[PET-MAD-S 1.6 (machine-learned potential)] ZrV3C4 in R-3m: shear modulus (Hill average) = 169.2 GPa, Young's modulus (Hill average) = 410.4 GPa, elastic constant C11 = 447.7 GPa, elastic constant C12 = 120.4 GPa, elastic constant C13 = 143.8 GPa, elastic constant C33 = 429.2 GPa